First-principles data

Crystal; Space group; Functional; Result
Y4SiBr6; Pbam; r²SCAN+rVV10; "mean Bader charge on yttrium atoms 1.77 e; mean Bader charge on silicon atoms -2.41 e; mean Bader charge on bromine atoms -0.78 e"
Pb3(SeO3)2I2; C2/c; r²SCAN; "mean Bader charge on lead atoms 1.38 e; mean Bader charge on selenium atoms 2.01 e; mean Bader charge on iodine atoms -0.58 e; mean Bader charge on oxygen atoms -1.17 e"
Sc2FeCu; Fm-3m; r²SCAN; "mean Bader charge on scandium atoms 1.42 e; mean Bader charge on iron atoms -1.41 e; mean Bader charge on copper atoms -1.43 e"
Ba2ScPd4Sb3; P-4m2; r²SCAN; "mean Bader charge on barium atoms 1.25 e; mean Bader charge on scandium atoms 1.48 e; mean Bader charge on palladium atoms -0.80 e; mean Bader charge on antimony atoms -0.26 e"
BaSrAu; P3m1; r²SCAN+rVV10; "mean Bader charge on barium atoms 0.93 e; mean Bader charge on strontium atoms 0.87 e; mean Bader charge on gold atoms -1.80 e"
RbBeTiTe3; P21/m; r²SCAN+rVV10; "mean Bader charge on rubidium atoms 0.79 e; mean Bader charge on beryllium atoms 1.55 e; mean Bader charge on titanium atoms 1.44 e; mean Bader charge on tellurium atoms -1.26 e"
SrNi6Zn6; Immm; r²SCAN; "mean Bader charge on strontium atoms 1.29 e; mean Bader charge on nickel atoms -0.34 e; mean Bader charge on zinc atoms 0.12 e"
MgZr3PdPt2In2; Amm2; r²SCAN; "mean Bader charge on magnesium atoms 1.53 e; mean Bader charge on zirconium atoms 1.63 e; mean Bader charge on palladium atoms -1.78 e; mean Bader charge on platinum atoms -2.29 e; mean Bader charge on indium atoms -0.04 e"